| formula | space group | functional | E_f [eV/atom] | experimental value |
|---|---|---|---|---|
| Cs2NaLi4SbTe2 | R3m | HSE06+D3 | -1.0 | - |
| MgB | P63/mmc | DFT-r2SCAN | 0.2 | - |
| AlN | R-3 | DFT-r2SCAN | -1.4 | AlN (P63mc): formation enthalpy -76.1 kcal/mol (298 K, dissociation pressure) |
| BeZnSi2As4 | C2 | DFT-HSE06 | -0.3 | - |
| Zn5In4Ga4S17 | I-4 | r²SCAN+rVV10 | -0.8 | - |
| Er4Mg3Si2 | P2/m | DFT-r2SCAN | -0.4 | - |
| KAl(CN2)2 | P-4n2 | DFT-r2SCAN | -0.6 | - |
| Ag3AuRu2(SO4)6 | P-1 | DFT-r2SCAN | -1.1 | - |